First-principles data

The reaction 1/2 O2(g) → O(surface) on initially bare 4H-SiC(11-20), after adsorbing 29.8 O per nm² (1.07 nm² cell) was studied in r2SCAN+rVV10 (remark: this method missed its lab check on metals; a rebuilt layer, which a real surface needn't reach), where its cumulative average reaction energy up to this coverage, starting from zero equals -3.50 eV and its mean differential reaction energy over the coverage step from 22.4 per nm² to this coverage equals -3.09 eV.